DFT results

C₂₅H₃₂F₆NO₂PRu in P1 by r²SCAN+rVV10 => electron occupation of the 2p subshell per fluorine atom 5.6, centre of gravity of the occupied F 2p states with respect to the top of the valence band -4.89 eV